{"compound": "reaction AlH3(N(CH3)3)* → AlH2(N(CH3)3)* + H* on Al-terminated Al3Ta(110) precovered with 7.2 CH3 per nm²", "system": "A = 1.4 nm²", "method": "optB88-vdW//rev-vdW-DF2", "remark": "the same calculation in rev-vdW-DF2 missed its lab check on clean surfaces' barriers; an adsorbed state may be short-lived; the layer has a lower arrangement that the search missed; only an estimate, as no saddle converged", "energy barrier for the surface reaction from the adsorbed initial state [eV]": 0.13}
{"compound": "NiSi", "space_group": "No. 62", "system": "La(Si)", "method": "RPBE on r²SCAN geometries", "remark": "not checked against measurements; may not be converged with the cell's size", "solution energy of La relative to bulk La and bulk Si [eV]": 2.31}